| crystal | system | functional | remark | result |
|---|---|---|---|---|
| amorphous Al2O3 on amorphous In3GaZn2O8 | O atom (bonded to 2 Al at 1.72 to 1.93 Å and 1 In at 2.11 Å; 2.4 Å from the defect's centre; 0.9 Å into the amorphous Al2O3 from the interface) at an O vacancy (charge +2; 0.1 Å into the amorphous In3GaZn2O8 from the interface) in a stack | r²SCAN ΔSCF on HSE06 geometries | atoms' shifts narrowly missed their lab check; one small model of the interface; includes a wider rearrangement of the stack; atoms move off their sites | O 1s core-level shift with respect to the mean binding energy in the interior of a-Al2O3 without the defect -0.13 eV |
| gaseous n-C3F7OCH3 | name: heptafluoropropyl methyl ether | binary-encounter-Bethe (BEB) theory on G0W0 levels//ωB97X-D3(BJ) | this method missed its lab check | maximum total ionisation cross section by electron impact 16.6 Å² |